Simulation summary

β-Ga$_2$O$_3$, C dopant on an O site (C$_\text{O}$), on the O site with 3 Ga neighbours at a mean 1.91 Å, net spin 0 μB at charge +2 and 1 μB at charge +1, in a metastable form at charge +1 | HISS (remark: one charge is never the lowest (negative U)) | generalized coordinate change ΔQ, charge states +2/+1 2.87 amu^½ Å | largest single-atom relaxation between charge states +2 and +1 0.18 angstrom
Si(111), with one CH3 on each top Si atom, etch step (*Si)3Si(CH3) + HCl(g) → (*Si)2SiCl(CH3) + *SiH (HCl breaking the Si-Si back bond), 1.15 nm² cell | transition-state theory on RPBE//r²SCAN+rVV10 (remark: r2SCAN+rVV10 missed its lab check on barriers) | base-10 logarithm of the reaction rate in s⁻¹ per unoccupied site, starting from the gaseous reactant at 1 Torr and 25 °C -46.0 | base-10 logarithm of the reaction rate in s⁻¹ per unoccupied site, starting from the gaseous reactant at 1 Torr and 250 °C -25.2 | base-10 logarithm of the reaction rate in s⁻¹ per unoccupied site, starting from the gaseous reactant at 1 Torr and 600 °C -14.0
Cu(111) with adsorbed PH$_3$ | RPBE//rev-vdW-DF2 (remark: the same calculation in rev-vdW-DF2 missed its lab check) | ΔE$_{ads}$ (negative for stable adsorption) -0.26 eV
face-centered cubic Al, diffusion of Al-site Mn via Al vacancies, path: the lowest for long-range travel | RPBE (remark: a rival form or path lies close; the same calculation in PBEsol missed its lab check) | lowest principal value of the migration dipole tensor, P$_{saddle}$ − ⟨P$_{ground}$⟩ with the ground state averaged over its orientations (positive when it dilates the lattice) 0.2 eV | second-largest eigenvalue of the migration dipole tensor P$_{sad}$ − ⟨P$_{gs}$⟩, ground state averaged over its orientations, positive sign for dilation 3.2 eV | largest principal value of the saddle-point elastic dipole tensor relative to the orientationally averaged ground-state dipole tensor (positive for lattice expansion) 7.0 eV
Al$_{0.67}$Sc$_{0.33}$N with 2.08% cation-site La doping in the layered-hexagonal (h-BN-type) phase, layers held planar, stress-free, one quasi-random Al31Sc16LaN48 cell | r²SCAN+rVV10 | effective coordination number around Al 4.5 | average length of bonds to Al 1.979 angstrom | effective coordination number around Sc 4.8 | average length of bonds to Sc 2.114 angstrom | effective coordination number around La 4.9 | average length of bonds to La 2.324 angstrom
initially bare Si0.5Ge0.5(100), with buckled dimers (p(2×2)), after adsorbing 9.8 Br per nm², 1.23 nm² cell | HSE06//r²SCAN+rVV10 (remark: a rebuilt layer, which a real surface needn't reach; one random arrangement of the alloy; r2SCAN+rVV10 missed its lab check on level shifts) | vacuum potential energy step change from the unmodified surface, relative to the deep-slab potential 0.22 eV
CHNH2 adsorbed on Si-terminated ZrSi2(021) (axes c < a < b) | optB88-vdW//rev-vdW-DF2 (remark: the same calculation in rev-vdW-DF2 missed its lab check) | formation energy (gas-phase references: CH$_4$, NH$_3$, H$_2$) 0.68 eV
Ge(100)-(2×1), with one OH and one H on each dimer, and every OH on the same side of the row, band of the Ge-O stretch of OH bonded to Ge (2 modes per cell) at the reacting site before the step O-H* + Hf(NMe2)4 → O-Hf(NMe2)3* + HNMe2, 1.3 nm² cell | DFT (PBEsol) | intensity-weighted band center in the harmonic approximation 631 1/cm
corundum (Al$_2$O$_3$), interstitial O (O$_\text{i}$), charge +1, spin 1/2, about C1 symmetry, nucleus: O with 4 Al at 1.88 to 1.94 Å, 2.3 Å from the atom with the most spin | hybrid DFT (HSE06) | smallest-magnitude principal value of the ¹⁷O hyperfine tensor -0.65 MHz | intermediate-magnitude principal value of the ¹⁷O hyperfine tensor -0.67 MHz | principal component of A(¹⁷O) with the largest absolute value -19.7 MHz | core-polarization contribution to the ¹⁷O isotropic hyperfine coupling constant 4.85 MHz
the gas-phase dissociative ionization e⁻ + Te(NMe2)2 → Te(NMe2) + NMe2⁺ + 2 e⁻ | ωB97M-V//ωB97X-D3(BJ) (remark: not checked against measurements; a ground state's spin is unsure; the ion is taken intact, though it has a lower isomer) | thermodynamic threshold energy at 0 K 10.55 eV
amorphous multicomponent oxide with In, Ga and Zn cations in a mole ratio of 10:1:1, O atom (bonded to 3 In; 2.73 Å from the defect) at interstitial H (charge -1; as H on metal; nearest metals In at 1.9 Å, In at 2.0 Å, Ga at 2.8 Å, Ga at 3.0 Å and In at 3.1 Å) | DFT (r2SCAN) (remark: not checked against measurements; a learned potential made the glass; usually not the lowest form at this charge; without the cell's charged background, about 0.2 eV higher per unit of positive charge; with the core hole its sign may differ) | initial-state contribution to the O 1s binding energy shift from the average over O atoms in the defect-free film 0.28 eV | initial-state oxygen 1s core-electron binding energy minus that of the same atom without the defect -0.24 eV
Ni(PF$_3$)$_3$ on Ni/Si-terminated NiSi(111) with 13.0 preadsorbed Si atoms per nm², 1.54 nm² cell | rev-vdW-DF2 (remark: this method missed its lab check on clean surfaces; the search may have missed a lower arrangement of the layer) | E$_{form}$ using solid Ni and HF, PH$_3$ and H$_2$ gases as references -6.81 eV | change in adsorbate binding energy from the clean surface (positive = weakened, negative = strengthened) 0.16 eV
gaseous FeS2⁻, sextet, anion of: iron disulfide | ωB97X-D3(BJ) | Fe–S distance (center to ligand) 2.087 angstrom | S–Fe–S angle 179 °
a shorted capacitor of polar (Pca21) HfO2 (111) between Ru(0001) electrodes, 6 cation planes thick, hcp Ru strained to fit the film, abrupt single-domain model, polarization counted from cubic fluorite, polarized from bottom to top, with one O vacancy just above cation plane 1 from the bottom (by its place in the cubic fluorite), on a site that is fourfold in the bulk, one per 45 Å², neutral cell, planes counted from the interface that the polarization points away from | r²SCAN+rVV10 (remark: not checked against measurements) | average Bader charge of the cations in cation plane 1 2.48 e | average Bader charge of the cations in cation plane 2 2.65 e | average Bader charge of the cations in cation plane 3 2.66 e | average Bader charge of the cations in cation plane 4 2.66 e | average Bader charge of the cations in cation plane 5 2.66 e | average Bader charge of the cations in cation plane 6 2.51 e
N-vacancy defect near the interface of pseudomorphically strained Al$_{0.25}$Ga$_{0.75}$N on GaN(0001), 0.9 Å into the GaN from interface 2, the N face, (000-1), of GaN against Al0.25Ga0.75N, at a site bonded to 1 Al + 3 Ga | hybrid DFT (HSE06) (remark: one site in one model) | M$_{tot}$ (spin) for charge state +3 0.00 μB | minimum gallium–gallium separation across the vacancy in the +3 charge state 3.87 angstrom
displacement of 3 H$_2$O from [Hf(OH)$_2$(H$_2$O)$_6$]²⁺(aq) by C$_6$H$_8$O$_7$(aq) to form [Hf(C$_6$H$_6$O$_7$)(H$_2$O)$_5$]²⁺(aq), ligand, in any protonation state: citrate | ωB97M-V/SMD//B3LYP-D4 with 12 explicit outer waters (remark: not checked against measurements, and ωB97M-V/SMD's mean absolute error on binding constants is 1.8 log units) | decimal logarithm of the equilibrium constant K at 25 °C 11.5 | standard reaction free energy ΔG° at 25 °C -65.7 kJ/mol